Compound, Symmetry, Case, Functional, Remark, Result
ZnInGaO4, R3m, "aluminum-on-gallium substitution, ordered structure, neutral defects at 1 × 10²⁰ cm⁻³, 300 K, RTA", PBEsol (partly with r²SCAN force constants) + T-matrix and Boltzmann transport, "the same calculation in r2SCAN missed its lab check; the real, disordered material conducts heat much less well", phonon frequency at 50% thermal conductivity accumulation 1.7 THz; MFP below which phonons contribute 50% of the lattice thermal conductivity 180 nm
amorphous indium gallium oxide with an atomic In:Ga ratio of 1:2, -, "O atom (neighbours Ga at 1.90 Å (which has 4 O), Ga at 2.06 Å (5 O), Ga at 2.09 Å (5 O), In at 2.32 Å (6 O); 2.08 Å from the defect) at an O vacancy holding one H (charge +1; as H on metal; the missing O was bonded to 1 In and 3 Ga; nearest metals Ga at 2.1 Å, Ga at 2.1 Å, In at 2.2 Å, Ga at 2.4 Å and Ga at 3.2 Å)", HSE06 on r²SCAN geometries, such values missed their lab check; a learned potential made the glass, electric quadrupole coupling constant C_Q of the O-17 nucleus 3.30 MHz; asymmetry parameter η of the electric field gradient tensor 0.30
Σ11 (332)[1-10] symmetric tilt grain boundary in rock-salt ZrN, -, -, DFT (PBEsol), not checked against measurements; a lower structure may exist; the cut leaves faces that lie above the crystal's plain ones, separation work 4.02 J m⁻²
a-InGaZnO (In:Ga:Zn = 2:1:1), -, "O atom (bonded to 3 In and 1 Ga at 1.87 to 2.34 Å), pristine structure from quench run 6", HSE06 on r²SCAN geometries, such values missed their lab check; a learned potential made the glass, electric quadrupole coupling constant C_Q of the O-17 nucleus -3.68 MHz
Sc-doped tetragonal (P42/nmc) ZrO2 with Sc on 6.25% of cation sites and compensating vacancies on 1.56% of O sites, -, "Zr30Sc2O63 SQS supercell, one configuration, matched to the polar phase's (111) plane at 0% biaxial strain, own lowest-energy orientation", r²SCAN+rVV10, -, effective coordination of Sc atoms 6.0; mean bond distance of Sc to its bonded neighbours 2.139 Å; effective coordination of Zr atoms 6.7; mean bond distance of Zr to its bonded neighbours 2.157 Å; effective coordination of O atoms 3.4; mean bond distance of O to its bonded neighbours 2.156 Å
a-InGaZnO (In:Ga:Zn = 2:2:1), -, "Ga atom (bonded to 5 O at 1.86 to 2.28 Å), pristine structure from quench run 4", r²SCAN with semicore states, such values missed their lab check; a learned potential made the glass, C_Q(⁷¹Ga) 15.7 MHz
Al on In's site with added H near the interface of amorphous Al2O3 on bixbyite In2O3(001), -, 6.6 Å into the bixbyite In2O3 from interface 1, HSE06 hybrid DFT, one site in one model; not checked against measurements, "energy gain on capture of a free H atom (positive if bound) without change of the charge state +1 4.66 eV; E_b vs. free H atom (E_F = E_v + E_g/2 in bixbyite In2O3, > 0 if bound) 3.98 eV; E_b vs. free H atom (E_F = E_c of bixbyite In2O3, > 0 if bound) 2.68 eV"
reaction MnH(CO)5(g) + e⁻ → Mn(CO)5⁺(g) + H⁻(g) + e⁻, -, -, PBE0-D3(BJ)//ωB97X-D3(BJ), not checked against measurements, thermochemical onset at 0 K 9.66 eV
MoF3 + S⁻ channel of DEA to gaseous MoSF3, -, -, ωB97M-V//ωB97X-D3(BJ), not checked against measurements, thermochemical onset at 0 K 1.50 eV
diamond cubic Si, Fd-3m, "Te on Si's site next to interstitial H, charge +1, atom: Si with 3 Si at 2.34 to 2.35 Å and 1 Te at 2.59 Å, 2.6 Å from the defect", r²SCAN ΔSCF, such values missed their lab check; one k-point can split like atoms by about 0.3 eV; the frozen core may make Si's shifts 10 to 20% too large, Si 2p core-level binding energy shift from the defect-free crystal 0.89 eV; Si 2p initial-state CLS vs. defect-free bulk 0.93 eV; core-hole screening component of the silicon 2p XPS chemical shift vs. the defect-free crystal -0.04 eV
SiO2 on Si(001), -, "Si dangling bond (backed by three Si, a model of the Pb1 centre) near the interface, 0.7 Å into the Si from interface 2", TASK, one site in one model; the same calculation in HSE06 failed its lab check, (0/-1) charge transition level above the Si VBM 0.72 eV
hydroxylated (0001) surface of α-Al2O3 with a bridging OH density of 15.3 nm⁻², -, "C atom (in C10H14IrO4; bonded to O and 2 C; C-O 1.28 Å, C-C 1.40 to 1.50 Å; one of 2 alike) of the adsorbed product of the step O-H* + Ir(acac)3 → O-Ir(acac)2* + Hacac, surface coverage 0.73 nm⁻²", r²SCAN on r²SCAN+rVV10 geometries, "the product may have lower forms; less sure, as electrons probably drifted into a level that the hole pulls down", q_Bader(C) with the core hole (hole charge included) -0.41 e; Bader electron gain ΔN of the adsorbate in response to core ionization (overestimates the transferred charge) 0.25
β-Si3N4, P63/m, "Al on Si's site next to interstitial H, charge 0, atom: N with 1 H at 1.06 Å, 2 Si at 1.78 Å and 1 Al at 1.92 Å, 1.1 Å from the defect", HSE06 ΔSCF on r²SCAN geometries, such values missed their lab check, N 1s binding energy shift with respect to the corresponding site in the pristine bulk 1.17 eV; N 1s core-level binding energy shift relative to the average over N sites in the perfect crystal 0.87 eV
symmetric [1-100] tilt GB on the (11-23) plane in hcp Ru, -, -, r2SCAN meta-GGA, -, distance from the center of the largest interstitial hole to the nearest nucleus 2.09 Å
isolated neutral Al–Kr diatomic system, -, "lowest state identified, spin-unrestricted SCF", scalar-relativistic r²SCAN, -, N↑ − N↓ at 1.8 Å separation 1; N↑ − N↓ at 2 Å separation 1; N↑ − N↓ at 2.2 Å separation 1; N↑ − N↓ at 2.4 Å separation 1; N↑ − N↓ at 2.6 Å separation 1; N↑ − N↓ at 2.8 Å separation 1
the reaction SiFI2* → SiI2* + F* on Si-terminated IrSi(011) (axes b < a < c), -, -, optB88-vdW//rev-vdW-DF2, the same calculation in rev-vdW-DF2 missed its lab check, transition-state energy relative to the adsorbed reactant 0.46 eV